Calculated properties

When O vacancy in the vicinity of the a-InGaZn4O7/a-HfO2 interface (d = 0.2 Å from interface 1 into a-HfO2, first shell 2 Hf / 1 Zn) is calculated with hybrid DFT (HSE06) (remark: one site in one model; one charge is only metastable; includes a wider rearrangement of the stack; not converged with the cell's size; this method missed its lab check), the +1/0 CTL referenced to the VBM of amorphous InGaZn4O7 is 3.78 eV, the (+1/0) charge transition level below the CBM of amorphous InGaZn4O7 is -1.31 eV, the +1/0 CTL referenced to the VBM of amorphous HfO2 is 3.49 eV and the (+1/0) charge transition level below the CBM of amorphous HfO2 is 2.06 eV.

When V_O–S complex near the a-Al2O3/a-InGaZn4O7 interface (0.1 Å into the a-Al2O3 from interface 1) is calculated with DFT (r2SCAN) (remark: one site in one model; the glass itself may hold the carrier; the defect moves or rebonds away from this site; includes a wider rearrangement of the stack; its depth differs with its charge; the same calculation in HSE06 missed its lab check), the +2/0 CTL referenced to the VBM of amorphous InGaZn4O7 is 0.63 eV.